Computed values

zirconium tantalum carbide (ZrTa$_5$C$_6$) (space group P$\bar{3}$m1, trigonal), Vac$_{Ta}^{×}$ defect (site 1 of 3), 36-atom cell, from the pure elements by PET-OMAD-S (machine-learned potential) → formation energy 5.89 eV
titanium molybdenum nitride (Ti$_4$MoN$_5$) (space group C2/m, monoclinic), Vac$_{Ti}^{×}$ defect (site 1 of 2), 30-atom cell, from the pure elements by GGA-PBEsol → formation energy 3.34 eV
gallium indium arsenide (Ga$_2$In$_3$As$_5$) (space group Cm, monoclinic), Vac$_{As}^{×}$ defect (site 4 of 5), 40-atom cell, from the pure elements by PBEsol+D3(BJ) (remark: doubtful: it includes the strain energy of another functional's geometry) → formation energy 2.72 eV
TlBiS2 (space group R-3m), neutral S vacancy, 28-atom cell, from the pure elements by GGA-PBE (remark: doubtful) → formation energy 1.57 eV
WMoS3Se (space group P3m1), neutral S vacancy (site 3 of 6), 36-atom cell, from the pure elements by PBE+D3(BJ) → formation energy 3.56 eV
Li$_4$Ag$_2$InBi intermetallic (space group R3m, rhombohedral), Vac$_{Ag}^{×}$ defect (next to 1 Bi, 3 In and 10 Li), 32-atom cell, from the pure elements by GGA-PBEsol → formation energy 1.03 eV
Ir3Al (space group Pm-3m), neutral Al vacancy, 32-atom cell, Ir-rich by GGA-PBEsol → formation energy 2.55 eV
scandium niobium carbide (ScNbC$_2$) (space group R$\bar{3}$m, rhombohedral), Vac$_{Nb}^{×}$ defect, under -0.5% of biaxial strain in the (0001) plane ({111} on the underlying cubic axes), 28-atom cell, from the pure elements by rev-vdW-DF2 (remark: doubtful: it includes the strain energy of another functional's geometry) → formation energy 9.24 eV
hafnium tin oxide (HfSn$_3$O$_8$) (space group C222, orthorhombic), Vac$_{Sn}^{×}$ defect (site 2 of 2), 36-atom cell, from the pure elements by PET-OMat-S+D3(BJ) (machine-learned potential) → formation energy 11.83 eV
KF (space group Fm-3m), neutral F vacancy, 32-atom cell, F-rich by GGA-PBEsol → formation energy 6.26 eV
indium gallium arsenide (In$_2$Ga$_3$As$_5$) (space group Cm, monoclinic), Vac$_{As}^{×}$ defect (site 2 of 5), 30-atom cell, from the pure elements by revPBE+D3 (remark: doubtful: it includes the strain energy of another functional's geometry) → formation energy 1.92 eV
BiSeI (space group Pnma, orthorhombic), Vac$_{I}^{×}$ defect, 24-atom cell, from the pure elements by DFT-LDA (remark: doubtful: it includes the strain energy of another functional's geometry) → formation energy 2.92 eV
Y$_2$GeSiO$_7$ (space group Cm, monoclinic), Vac$_{Y}^{×}$ defect, 33-atom cell, from the pure elements by GGA-PBEsol (remark: doubtful: it includes the strain energy of another functional's geometry) → formation energy 14.69 eV
Ga$_4$PAsSb$_2$ (space group P3m1, trigonal), As$_{Sb}^{×}$ defect (site 2 of 2), 32-atom cell, from the pure elements by SCAN (remark: doubtful: it includes the strain energy of another functional's geometry) → formation energy -0.51 eV
Hg$_6$STe$_5$ (space group P3m1, trigonal), Te$_{Hg}^{×}$ defect (site 3 of 6), 36-atom cell, from the pure elements by GGA-PBEsol → formation energy 1.67 eV
VBrCl (space group Cm), neutral Br vacancy, 36-atom cell, from the pure elements by r2SCAN+D3(BJ) (remark: doubtful: it includes the strain energy of another functional's geometry) → formation energy 3.97 eV
Al$_2$SeS (space group Pmn2$_1$, orthorhombic), Se$_{S}^{×}$ defect, 32-atom cell, from the pure elements by PBEsol+D3(BJ) (remark: doubtful: it includes the strain energy of another functional's geometry) → formation energy 0.61 eV
Sn$_3$GeO$_8$ (space group Immm, orthorhombic), Vac$_{O}^{×}$ defect (site 1 of 3), 24-atom cell, from the pure elements by PBE+D3 (remark: doubtful: it includes the strain energy of another functional's geometry) → formation energy 3.56 eV
Sn$_2$Pb$_3$Se$_4$Te (space group I4mm, tetragonal), Te$_{Pb}^{×}$ defect (next to 2 Se and 4 Te), 30-atom cell, from the pure elements by SevenNet-l3i5 (machine-learned potential) → formation energy 1.03 eV
indium gallium oxide (InGaO$_3$) (space group Cm, monoclinic), Vac$_{In}^{×}$ defect (4-fold site), 30-atom cell, from the pure elements by SevenNet-0 (machine-learned potential) → formation energy 7.48 eV
tungsten molybdenum sulfide (WMo$_3$S$_8$) (space group Pmm2, orthorhombic), Vac$_{S}^{×}$ defect (site 1 of 4), 24-atom cell, from the pure elements by r2SCAN+D3(BJ)-ATM → formation energy 3.41 eV
Ge3Si5 (space group Pm), neutral Ge vacancy (site 1 of 3), 32-atom cell, Ge-rich by PET-OMat-S (machine-learned potential) → formation energy 3.21 eV
niobium aluminum carbide (Nb$_3$AlC$_2$) (space group P6$_3$/mmc, hexagonal), Nb$_{Al}^{×}$ defect, 48-atom cell, from the pure elements by GGA-PBEsol → formation energy 1.70 eV
cobalt zirconium silicide (Co$_2$ZrSi$_2$) (space group Fmmm, orthorhombic), Vac$_{Si}^{×}$ defect, under -1% of biaxial strain in the (110) plane (on the ordered crystal's own axes), 25-atom cell, from the pure elements by PET-OMat-S (machine-learned potential) → formation energy 3.21 eV
Pd (space group Fm-3m), neutral Pd interstitial, 27-atom cell, from the pure elements by SevenNet-0 (machine-learned potential) → formation energy 4.12 eV
cesium osmium oxide (CsOs$_2$O$_6$) (space group I4$_1$/amd, tetragonal), Vac$_{Cs}^{×}$ defect, 36-atom cell, from the pure elements by MACE-MPA-0 (machine-learned potential) → formation energy 3.14 eV
Ge$_2$SSe, Vac$_{S}^{×}$ defect in a sheet, 32-atom cell, from the pure elements by GGA-PBEsol (remark: doubtful) → formation energy 2.20 eV
SiGe (space group I-4m2), neutral Ge vacancy (next to 2 Ge and 2 Si), 30-atom cell, Si-rich by GGA-PBE (remark: doubtful: it includes the strain energy of another functional's geometry) → formation energy 2.70 eV
HgZnS2 (space group P63mc), neutral S vacancy (next to 1 Hg and 3 Zn), 32-atom cell, from the pure elements by RPBE (remark: doubtful: it includes the strain energy of another functional's geometry) → formation energy 1.68 eV
ReSTe (space group I$\bar{4}$m2, tetragonal), Te$_{Re}^{×}$ defect, 24-atom cell, from the pure elements by PET-OMat-S (machine-learned potential) → formation energy 3.80 eV
Sn$_3$Ge$_5$Si$_4$ (space group P3m1, trigonal), Vac$_{Sn}^{×}$ defect (next to 3 Ge and 1 Si), 36-atom cell, from the pure elements by WC (remark: doubtful: it includes the strain energy of another functional's geometry) → formation energy 0.28 eV
CdZnSSe (space group P3m1, trigonal), Vac$_{Cd}^{×}$ defect (next to 3 S and 1 Se), 32-atom cell, from the pure elements by GGA-PBE (remark: doubtful) → formation energy 3.33 eV